Sr2B2SiO7 (space group P-421m) / DD-r2SCANH / calculated VBM–CBM gap 8.62 eV
In3AuAl3Ge2 (space group P-62m) / r2SCAN meta-GGA / atomic volume 20.0 Å^3/atom